Simulation summary

monoclinic Ag$_{2}$Au$_{3}$ (space group C2/m)
functional: DFT-r2SCAN
remark: without LO-TO splitting
maximum zone-center phonon frequency (no LO-TO splitting): 148 cm^-1